Calculated properties

r²SCAN with HSE06 band edges run on CN2OSr2 (R-3m), O-on-N antisite (O_N), under the most favorable growth conditions for the defect finished: formation energy with Fermi level in mid gap = 1.55 eV
r²SCAN with HSE06 band edges run on InS (indium monosulfide) (Pnnm), S-site O (O_S), under the most favorable growth conditions for the defect finished: formation energy with Fermi level in mid gap = 0.49 eV
r²SCAN with HSE06 band edges run on FeAl3 (iron trialuminide) (P42/mnm), Al vacancy (V_Al), 4c site (0, 0.5, 0), most favorable growth conditions for this defect (remark: further charges may be stable) finished: formation energy with Fermi level in mid gap = 2.72 eV
r²SCAN with HSE06 band edges run on CuPt-ordered InGaP2, Dy on In's site, in the growth that favours it most finished: formation energy with Fermi level in mid gap = 2.03 eV
r²SCAN with HSE06 band edges run on LuBi(BO3)2 (R-3), F on O's site, in the growth that favours it most (remark: further charges may be stable) finished: formation energy with Fermi level in mid gap = 1.51 eV
r²SCAN with HSE06 band edges run on La3ZnAlS7 (P63), La on Zn's site, in the growth that favours it most finished: formation energy with Fermi level in mid gap = 1.64 eV
r²SCAN with HSE06 band edges run on ilmenite-type ZnGeO3 (R-3), interstitial H, in the growth that favours it most finished: formation energy with Fermi level in mid gap = 0.24 eV
r²SCAN with HSE06 band edges run on Ga(IO3)3 (gallium iodate) (P63), Ga-site Zn (Zn_Ga), in equilibrium with the host's decomposition products (remark: further charges may be stable) finished: formation energy with Fermi level in mid gap = 0.31 eV
r²SCAN+rVV10 with HSE06 band edges run on antiperovskite OSnSr3, Sr interstitial (Sr_i), under the most favorable growth conditions for the defect (remark: further charges may be stable) finished: formation energy with Fermi level in mid gap = 4.79 eV
r²SCAN with HSE06 band edges run on Cu3STe3V (R3m), Te-on-S antisite (Te_S), under the most favorable growth conditions for the defect finished: formation energy with Fermi level in mid gap = 0.02 eV
r²SCAN with HSE06 band edges run on chalcopyrite CuGaSe2 (I-42d), Se on Ga's site, in the growth that favours it most finished: formation energy with Fermi level in mid gap = 1.59 eV
r²SCAN with HSE06 band edges run on FeSi-type RuSi (P213), Ru vacancy, in the growth that favours it most finished: formation energy with Fermi level in mid gap = 0.70 eV